{"formula": "4H-silicon carbide", "sg": "P6₃mc, hexagonal", "case": "complex formed by an As-for-Si substitution and N at an interstitial site, 4H polytype, charge +1, spin 1/2, on the quasi-cubic site of Si, about C1 symmetry, nucleus: C with 1 N at 1.35 Å, 1 Si at 1.80 Å and 1 As at 1.84 Å, with the most spin", "xc": "DD-PBE0 on HSE06 geometries", "¹³C Fermi contact term a [MHz]": 67.0, "axial component b of the carbon-13 hyperfine tensor (A∥ = a + 2b) [MHz]": 64.8, "Voronoi spin population of the atom [electrons]": 0.651}